Compound & Symmetry & System & Method & Remark & Binding energy to the step (from its best terrace site to its best step site, positive if it gathers at steps) [eV] & Change in the step energy per length (on moving the Mo from the terrace to the step) [meV/Å] & Log10 of the ratio of its best step site's occupancy to its best terrace site's (dilute Boltzmann estimate at 25 °C) & Log10 of the ratio of its best step site's occupancy to its best terrace site's (dilute Boltzmann estimate at 200 °C) & Log10 of the ratio of its best step site's occupancy to its best terrace site's (dilute Boltzmann estimate at 400 °C) \\
\hline
cubic Cu & Fm$\bar{3}$m, #225 & solute element Mo at the (111)-oriented free surface, close-packed, square-faceted A steps separated by 12.4 Å terraces on unreconstructed vicinal (557), one Mo for every 7.6 Å of step & DFT-PBEsol & not checked against measurements & 0.22 & -29 & 3.7 & 2.3 & 1.6 \\